Task: estimate the DFT (r2SCAN) result for the (11-20) surface of ScPo (space group P63/mmc) (6.0 Å film).
Answer: electronic density of states near the Fermi level (within about 0.2 eV) 0.811 states/eV per atom

Q: What does MS-PBEl give for a slab model of the (110) surface of BaZn (thickness ~11 Å, La replacing the outermost Ba atoms)?
A: The electronic density of states near the Fermi level (within about 0.2 eV) is 0.855 states/eV per atom.

Q: What does DFT (PBEsol) give for cubic Rh$_{3}$Sn(111) surface (space group Pm$\bar{3}$m) (9.0 Å thick film)?
A: The electronic density of states near the Fermi level (within about 0.2 eV) is 1.110 states/eV per atom.

Task: estimate the r2SCAN+SOC result for monoclinic Pd$_{2}$InSb(100) surface (space group P2$_{1}$/c) (7.9 Å thick film) (remark: doubtful).
Answer: electronic density of states near the Fermi level (within about 0.2 eV) 0.437 states/eV per atom

Q: What does DFT (LDA) give for tetragonal Fe$_{2}$GeSi(110) surface (space group P4/mmm) (9.9 Å thick film)?
A: The electronic density of states near the Fermi level (within about 0.2 eV) is 0.766 states/eV per atom.

Q: What does DFT (r2SCAN) give for monoclinic Mg$_{2}$Ga$_{2}$Al$_{3}$(100) surface (space group C2/m) (9.5 Å thick film)?
A: The electronic density of states near the Fermi level (within about 0.2 eV) is 0.235 states/eV per atom.

Q: What does hybrid DFT (HSE06) give for the (010) surface of Au2Ag6Sb (space group Immm) (13.0 Å film)?
A: The electronic density of states near the Fermi level (within about 0.2 eV) is 0.279 states/eV per atom.

Q: What does optB88-vdW give for monoclinic Ta$_{2}$WGe$_{3}$Si$_{3}$(001) surface (space group C2) (13.2 Å thick film)?
A: The electronic density of states near the Fermi level (within about 0.2 eV) is 0.529 states/eV per atom.

Task: estimate the DFT (PBEsol) result for rhombohedral SrRhF$_{6}$(11$\bar{2}$0) surface (space group R$\bar{3}$m) (7.2 Å thick film).
Answer: electronic density of states near the Fermi level (within about 0.2 eV) 0.917 states/eV per atom, spin polarisation near the Fermi level -97.72 % and maximum local spin moment 0.575 Bohr magnetons

Task: estimate the DFT (r2SCAN) result for tetragonal Fe$_{3}$Co$_{2}$Ni (space group P4mm).
Answer: electronic density of states near the Fermi level (within about 0.2 eV) 0.814 states/eV per atom, spin polarisation near the Fermi level -70.19 % and maximum local spin moment 2.789 Bohr magnetons

Q: What does optPBE-vdW give for tetragonal Cs$_{2}$AgF$_{4}$ (space group I4/mmm)?
A: The electronic density of states near the Fermi level (within about 0.2 eV) is 0.453 states/eV per atom.

Task: estimate the r2SCAN+D3(BJ) result for monoclinic Sc$_{6}$Se$_{5}$S(010) surface (space group C2/m) (5.7 Å thick film).
Answer: electronic density of states near the Fermi level (within about 0.2 eV) 0.580 states/eV per atom

Q: What does hybrid DFT (HSE06) give for the (001) surface of V (space group Pm-3n) (11.2 Å film)?
A: The electronic density of states near the Fermi level (within about 0.2 eV) is 0.804 states/eV per atom.

Task: estimate the DFT (LDA) result for hexagonal YAlSi (space group P$\bar{6}$2m).
Answer: electronic density of states near the Fermi level (within about 0.2 eV) 0.342 states/eV per atom

Q: What does HISS give for tetragonal CaPdAuGa$_{2}$(100) surface (space group P4/nmm) (4.2 Å thick film) (remark: doubtful)?
A: The electronic density of states near the Fermi level (within about 0.2 eV) is 0.284 states/eV per atom.

Q: What does DFT (PBEsol) give for Mn2As (space group F-43m) (remark: doubtful)?
A: The electronic density of states near the Fermi level (within about 0.2 eV) is 0.577 states/eV per atom, the mean Fermi velocity ⟨v$_{F}$⟩ is 2.729 10⁵ m/s, the spin polarisation near the Fermi level is 99.14 % and the maximum local spin moment is 2.154 Bohr magnetons.
Measurements on Mn2As (tetragonal) find an ordered moment of 3.5 μB (powder, for Mn, Mn(II) site, neutron diffraction).

Task: estimate the WC result for the (110) surface of Nb2RhAu2 (space group Immm) (9.3 Å film).
Answer: electronic density of states near the Fermi level (within about 0.2 eV) 0.857 states/eV per atom

Task: estimate the DFT (r2SCAN) result for a (100) slab of orthorhombic Co$_{3}$B (tricobalt boride) (space group Pnma) (10.2 Å thick film).
Answer: electronic density of states near the Fermi level (within about 0.2 eV) 0.758 states/eV per atom, spin polarisation near the Fermi level -47.57 % and maximum local spin moment 1.917 Bohr magnetons

Task: estimate the MS-B86bl result for orthorhombic V$_{2}$Pd$_{3}$(001) surface (space group Cmcm) (8.7 Å thick film).
Answer: electronic density of states near the Fermi level (within about 0.2 eV) 1.077 states/eV per atom

Task: estimate the DFT (PBEsol) result for tetragonal TiPt$_{2}$Cu(110) surface (space group P4/mmm) (9.1 Å thick film).
Answer: electronic density of states near the Fermi level (within about 0.2 eV) 0.400 states/eV per atom

Q: What does hybrid DFT (HSE06) give for the (110) surface of PtNi2CuAl4 (space group P4mm) (8.2 Å film)?
A: The electronic density of states near the Fermi level (within about 0.2 eV) is 0.364 states/eV per atom.

Task: estimate the DFT (PBEsol) result for tetragonal Ti$_{8}$Zn (space group I4/mmm).
Answer: electronic density of states near the Fermi level (within about 0.2 eV) 1.283 states/eV per atom

Q: What does hybrid DFT (HSE06) give for hexagonal Hf$_{5}$In(10$\bar{1}$0) surface (space group P$\bar{6}$2m) (18.8 Å thick film)?
A: The electronic density of states near the Fermi level (within about 0.2 eV) is 0.582 states/eV per atom.

Q: What does hybrid DFT (HSE06) give for rhombohedral Ni$_{3}$Si$_{4}$(10$\bar{1}$1) surface (space group R$\bar{3}$m) (9.3 Å thick film)?
A: The electronic density of states near the Fermi level (within about 0.2 eV) is 0.325 states/eV per atom.

Task: estimate the DFT (PBEsol) result for the (101) surface of MoSi2-type Au2Al (space group I4/mmm) (15.6 Å film).
Answer: electronic density of states near the Fermi level (within about 0.2 eV) 0.236 states/eV per atom

Task: estimate the r2SCAN+D3(BJ) result for a 2D sheet of hexagonal TiTe$_{2}$ (titanium ditelluride) (space group P6$_{3}$mc) (1 ML).
Answer: electronic density of states near the Fermi level (within about 0.2 eV) 0.420 states/eV per atom

Q: What does DFT (r2SCAN) give for the (11-20) surface of BaPdCuSi (space group R3m) (6.3 Å film)?
A: The electronic density of states near the Fermi level (within about 0.2 eV) is 0.516 states/eV per atom.

Q: What does HISS give for tetragonal CaLaSe$_{2}$(001) surface (space group I4$_{1}$/amd) (11.9 Å thick film) (remark: doubtful: the k-mesh, or the interpolation on it, may be too coarse)?
A: The electronic density of states near the Fermi level (within about 0.2 eV) is 0.255 states/eV per atom.

Q: What does DFT (LDA) give for the (001) surface of Y2AgSe (space group Cmcm) (6.2 Å film)?
A: The electronic density of states near the Fermi level (within about 0.2 eV) is 0.846 states/eV per atom.

Task: estimate the rev-vdW-DF2 result for orthorhombic VNiSi(100) surface (space group Pnma) (14.8 Å thick film).
Answer: electronic density of states near the Fermi level (within about 0.2 eV) 0.972 states/eV per atom

Q: What does DFT (PBEsol) give for orthorhombic ZrRuIn(001) surface (space group Cmcm) (11.0 Å thick film)?
A: The electronic density of states near the Fermi level (within about 0.2 eV) is 0.877 states/eV per atom.

Task: estimate the hybrid DFT (HSE06) result for the (001) surface of GdBi (space group Fm-3m) (15.7 Å film) (remark: doubtful).
Answer: electronic density of states near the Fermi level (within about 0.2 eV) 0.082 states/eV per atom and spin polarisation near the Fermi level 42.59 %